Simulation summary

Sn-doped Pbcn HfO₂ (6.25 cat.% Sn), in-plane lattice fixed to the polar phase's (001) plane at 0% biaxial strain, most stable orientation of this phase, one Hf₃₀Sn₂O₆₄ special quasirandom structure
functional: r²SCAN+rVV10
remark: not checked against measurements
energy relative to the polar Pca21 film: 60.7 meV per formula unit

bare GaN(10-10), surface N atom (bonded to 3 Ga, and to In of the adsorbate; level with the adsorbate-free surface's top heavy atom) beside intact adsorbed InMe3, coverage 1.01 per nm²
functional: HSE06 ΔSCF on r²SCAN+rVV10 geometries
remark: its lab check passed, but had no case like this; at best metastable, as a reacted form is lower
core-level N 1s binding energy (from the vacuum level of the adsorbate-free surface, calibrated to one measured line): 401.63 eV
core-level N 1s binding-energy shift (relative to the substrate's own line): -0.16 eV

the reaction CH3CH2I* → C2H5* + I* on Rh(111) precovered with 9.9 F per nm², 1.01 nm² cell
functional: RPBE//rev-vdW-DF2
remark: not checked against measurements
reaction energy (each species adsorbed separately): 0.23 eV

cubic GaAs, point defect Pd_Ga, charge -1, spin 1, about C3v symmetry, nucleus: As with 4 Ga at 2.45 to 2.47 Å, 6.18 Å from the atom with the most spin, mean of 6 alike
functional: r²SCAN on HSE06 geometries
remark: the ground state is unsure; sensitive to the k-mesh; rough, as it's sensitive to the k-mesh
quadrupole coupling eQVzz/h of ⁷⁵As: -7.76 MHz

non-crystalline SiC hydrogenated to 42 at.% H (cell formula Si₄₀C₄₄H₆₀), reaction Si-C + HCl → Si-Cl + H-C of one molecule with one Si-C bond, at a representative 1.95 Å Si–C bond, with the attacked Si coordinated by 1 H and 3 C, and the leaving C by 4 Si at 108°, 109° and 110° to that bond
functional: r²SCAN+rVV10
remark: not checked against measurements; the glass is a bond-switching model
energy of the molecule beside the bond before it reacts (relative to the free gas and the empty glass): 0.70 eV

InAl3As4 (P-43m), F on As's site, an ordered alloy, in the growth that favours it most, with chemical potentials relative to the elements of -5.01 eV for F and -0.78 eV for As
functional: r²SCAN with HSE06 band edges
remark: not checked against measurements
formation energy with Fermi level at valence band top (charge +2): 1.43 eV
formation energy with Fermi level at valence band top (charge +1): 2.22 eV
formation energy with Fermi level at valence band top (charge 0): 2.64 eV
formation energy with Fermi level at valence band top (charge -1): 4.63 eV
formation energy with Fermi level at valence band top (charge -2): 6.63 eV
formation energy with Fermi level in mid gap: 2.64 eV

the gas-phase ligand exchange HfI4 + Al(C2H5)3 → Hf(C2H5)I3 + Al(C2H5)2I
functional: ωB97X-D3(BJ)
Hf-C distance (new bond in the first product): 2.15 Å
Hf-C Mayer bond order (new bond in the first product): 1.07
Hirshfeld charge on the Hf in the first product: 0.46 e
Al-I distance (new bond in the second product): 2.47 Å
Al-I Mayer bond order (new bond in the second product): 1.15
Hirshfeld charge on the Al in the second product: 0.51 e

4H-SiC, point defect Feᵢ, 4H polytype, charge +2, atom: Fe with 6 Si at 2.11 to 2.62 Å and 6 C at 2.13 to 2.18 Å, part of the defect
functional: PBEsol ΔSCF on r²SCAN geometries
remark: such values missed their lab check, which had only other elements; less sure, as charge may have moved towards the hole
core-level Fe 2p binding-energy shift (relative to interstitial Fe at charge -2): 4.27 eV

HfO₂ (#29), Mg_Hf–C_O pair, charge +1, spin 1/2, on the O site with 3 Hf at a mean 2.10 Å, about C1 symmetry, nucleus: C with 2 O at 1.39 to 1.41 Å, 1 Mg at 2.22 Å and 1 Hf at 2.26 Å, part of the defect and with the most spin
functional: DD-PBE0 on HSE06 geometries
remark: the electron may be partly the host's own
isotropic ¹³C hyperfine coupling a: 70.6 MHz
axial ¹³C hyperfine coupling b (A∥ = a + 2b): 62.0 MHz
net spin on the atom (in its Voronoi cell): 0.572 electrons

beta-Si₃N₄, Si_N–Al_Si pair, N sublattice position coordinated by 3 Si atoms, mean separation 1.73 Å, total spin magnetization 1 μB (charge state +3), 0 μB (charge state +2), metastable state of the +2 defect
functional: HSE06
remark: one charge is never the lowest (negative U); such values missed their lab check
emission width at 0 K (electron capture at charge +3): 0.66 eV

Bi/Na-substituted SrTiO₃ in the perovskite structure (1 Sr-site Bi and 1 Sr-site Na per 8 f.u.), lowest-energy configuration found, zero stress, space group P1
functional: r²SCAN+rVV10
remark: not checked against measurements; functionals give different space groups
share of O in the valence band edge: 0.98
share of Ti in the conduction band edge: 0.94

α-cristobalite SiO₂(101) with a surface Si–CH₃ density of 4.9 nm⁻², F atom (in CHF2; bonded to C; one of 2 alike) of reacted CF2 (turned into CHF2 (with H from the slab, on C)), coverage = 0.61/nm2
functional: r²SCAN+rVV10
remark: other products may be lower
bond length F-C: 1.37 Å
height above the adsorbate-free surface's top heavy atom: 1.7 Å

gas-phase dissociative ionization e⁻ + SbMe2(tBu) → SbMe(tBu) + CH3⁺ + 2 e⁻
functional: CCSD(T)//ωB97X-D3(BJ)
remark: not checked against measurements
thermochemical threshold energy at 0 K: 12.32 eV

first intermediate in the aqueous cleavage of the Ge-N bond of GeF3-NH2 (a cluster model of the oxidised surface of a nitride of Ge) by HCl, 3 further explicit waters, etchant at 1 mol/L, its parts already together, associative path; at this point: adduct
functional: B3LYP-D4/C-PCM
Ge-N distance (bond to the leaving group): 1.853 Å
Ge-Cl distance (new bond): 2.188 Å
angle between the new bond and the bond to the leaving group: 127 degrees

monoclinic ZrO₂, C_O–C_O pair, q = 0, 4-fold and 3-fold coordinated O sites, host O–Zr bond lengths 2.15–2.27 Å and 2.05–2.16 Å, respectively
functional: r2SCAN
remark: such values missed their lab check
initial-state O 1s binding-energy shift from the perfect crystal (one atom 3.4 Å from the defect's centre): -0.04 eV
initial-state O 1s binding-energy shift from the perfect crystal (one atom 3.5 Å from the defect's centre): 0.12 eV
initial-state O 1s binding-energy shift from the perfect crystal (one atom 4.1 Å from the defect's centre): 0.16 eV

bixbyite In₂O₃ (#206), Ti_In–C_O pair, charge +1, C1 symmetry, local vibrational mode: the 2nd highest of 2
functional: r2SCAN
remark: its lab check passed, but had no case like this
isotope shift of the harmonic wavenumber (¹³C in place of ¹²C at the defect's C): -12.8 cm-1
isotope shift of the harmonic wavenumber (¹⁸O in place of ¹⁶O at an O 1.51 Å from the defect's C): -11.5 cm-1